DFT results

[GGA-PBE] Cs2Sr2Cl3Br3 (space group P-4m2): mean electron effective mass = 0.40 m_e
[GLLB-SC] B2AsSb (space group R3m, no. 160): hole mass (harmonic mean over directions) = 0.222 m_e
[GGA-PBEsol] InSc5N6 (space group P2/m, no. 10): calculated smallest direct gap = 0.453 eV
[GGA-PBE] LaLuO3 (space group Pnma): density = 8.179 g/cm³, mean distance to the nearest neighbour = 2.240 Å, lattice constant a = 6.008 Å, lattice constant b = 8.399 Å, lattice constant c = 5.824 Å, mean distance from the Lu site to its 6 nearest neighbours = 2.215 Å
[GGA-PBE] InCuSe2 (space group R3m, no. 160), ε_biax = -2.25% in the (10-10) plane, all other strains zero: mean distance to the nearest neighbour = 2.463 Å, shortest distance from Cu to its first shell of neighbours = 2.398 Å, longest distance from Cu to its first shell of neighbours = 2.516 Å
[GGA-PBE] Cu2Te (space group C2/c, no. 15): volume = 25.0 Å³/atom
[GGA-PBEsol] TiZr3N2 (space group Pm, no. 6), +2.4% biaxial strain parallel to (010): longest distance from Ti to its first shell of neighbours = 2.168 Å, strain normal to the (010) plane = -1.226 %
[GFN1-xTB (tight binding)] B4N3As (space group Pmm2, no. 25), ε_biax = +1% in the (100) plane, all other strains zero: calculated band gap = 2.11 eV
[GGA-PBE] WZrO5 (space group Amm2, no. 38): volume = 14.6 Å³/atom
[MS2] ZrHfN2 (space group P3m1, no. 156) (remark: doubtful: it includes the strain energy of another functional's geometry): energy relative to the P-6m2 order with 17% unlike pairs = -1.064 meV/atom
[r²SCAN] TaPtS2Se2 (space group C2/m): density of states within about 0.2 eV of the Fermi level = 0.538 states/eV per atom
[GGA-PBEsol] CuHgAs (space group P4/nmm, no. 129), external pressure of 3 GPa: density of states within about 0.2 eV of the Fermi level = 0.313 states/eV per atom